Simulation summary

## TiKRbCl₆ (space group F4̄3m, No. 216)
r2SCAN results
remark: doubtful: the cell and its end members may not have kept one structure
ΔE_mix vs. Fm3̄m K₂TiCl₆ and Fm3̄m Rb₂TiCl₆: 1.034 meV per atom